BaAgCl6 (R-3m) by PBEsol -> formation energy -1.08 eV/atom
Pb3MgSnS5 (R3m) by PET-OMat-S (machine-learned potential) -> lowest optical phonon at the zone centre (negative if imaginary) 31.92 cm⁻¹
VPd₇ (I4/mmm, no. 139), under uniaxial strain of +2% in the [110] direction by r2SCAN -> lattice constant a 3.944 Å, lattice constant c 15.14 Å, density 11.23 g/cm³, mean distance to the nearest neighbour 2.691 Å, shortest distance from V to its first shell of neighbours 2.668 Å, longest distance from V to its first shell of neighbours 2.817 Å
In₂Ga₃Al₂Sb₇ (R3m, no. 160) by HSE06 -> calculated smallest direct gap 0.437 eV